Calculations on Pd (Fm-3m) (at 3 GPa) with DFT-PBE yield an electronic DOS in a window of about ±0.2 eV centered on the Fermi energy of 2.217 states/eV per atom and a mean Fermi speed of 2.868 10⁵ m/s.

Calculations on fluorite-type nickel disilicide (-2.4% uniaxial strain along [001]) with DFT (LDA) yield an electronic DOS in a window of about ±0.2 eV centered on the Fermi energy of 0.300 states/eV per atom and a mean Fermi speed of 6.855 10⁵ m/s.

With DFT-PBEsol, we obtain for HfZr₂WC₄ (Cm) (+0.5% uniaxial strain along [001]) an electronic DOS in a window of about ±0.2 eV centered on the Fermi energy of 0.296 states/eV per atom, a strain energy of 0.372 meV per atom and a σ_uniaxial (tensile > 0) of 2.264 GPa.

Calculations on Sr₂TiRuO₆ (I4/m) (-2% biaxial strain in the (110) plane) with DFT-PBEsol yield an electronic DOS in a window of about ±0.2 eV centered on the Fermi energy of 0.553 states/eV per atom.

With DFT (LDA), we obtain for YRu₃Si₂ (P6/mmm) (-1.5% biaxial strain in the (11-20) plane) an electronic DOS in a window of about ±0.2 eV centered on the Fermi energy of 0.869 states/eV per atom, a strain energy of 7.331 meV per atom and an avg. in-plane stress (+ = tension) of -5.485 GPa.

Calculations on LiLaSnP₂ (Pmmm) with DFT-PBE yield an electronic DOS in a window of about ±0.2 eV centered on the Fermi energy of 0.303 states/eV per atom.

With DFT-PBEsol, we obtain for CuAl₄ (Ccce) (at 7.5 GPa) an electronic DOS in a window of about ±0.2 eV centered on the Fermi energy of 0.310 states/eV per atom.

Calculations on Ga2NP (P-3m1) (on the lattice of Al2NP) with rVV10 yield an electronic DOS in a window of about ±0.2 eV centered on the Fermi energy of 0.306 states/eV per atom and a mean Fermi speed of 9.667 10⁵ m/s.

Calculations on Sn₂GeSi (R3m) (-3% uniaxial strain along [0001]) with r²SCAN+D3(BJ) yield an electronic DOS in a window of about ±0.2 eV centered on the Fermi energy of 0.119 states/eV per atom, a strain energy of 8.562 meV per atom and a σ_uniaxial (tensile > 0) of -3.252 GPa.

Calculations on Li2Cr2CS (P4mm) with PW91 yield an electronic DOS in a window of about ±0.2 eV centered on the Fermi energy of 0.673 states/eV per atom, a degree of spin polarisation around EF of -2.66 % and a max. atomic spin moment ms of 0.417 μB.

Calculations on MnRhLi₂ (Fm-3m) (at 3 GPa) with LDA (VWN) yield an electronic DOS in a window of about ±0.2 eV centered on the Fermi energy of 0.367 states/eV per atom, a mean Fermi speed of 4.907 10⁵ m/s, a degree of spin polarisation around EF of -16.43 % and a max. atomic spin moment ms of 3.885 μB.

Calculations on Au₃In₃N₂Bi₂ (P4mm) with PBE+D3(BJ) yield an electronic DOS in a window of about ±0.2 eV centered on the Fermi energy of 0.434 states/eV per atom.

Calculations on HfTiN₂ (P-6m2) (on the lattice of HfZrN2) with DFT-PBE yield an electronic DOS in a window of about ±0.2 eV centered on the Fermi energy of 0.328 states/eV per atom.

With WC, we obtain for MoFeAl₆ (C2/m) (+2.4% biaxial strain in the (100) plane) an electronic DOS in a window of about ±0.2 eV centered on the Fermi energy of 0.524 states/eV per atom.

Calculations on Ag (silver) (Im-3m) with DFT-PBEsol yield an electronic DOS in a window of about ±0.2 eV centered on the Fermi energy of 0.279 states/eV per atom, a mean Fermi speed of 13.73 10⁵ m/s, an elastic modulus C11 of 109.3 GPa, an elastic modulus C12 of 120.1 GPa and an elastic modulus C44 of 67.60 GPa.

With DFT-r2SCAN, we obtain for Nb₂CSi (Pmmn) an electronic DOS in a window of about ±0.2 eV centered on the Fermi energy of 0.507 states/eV per atom.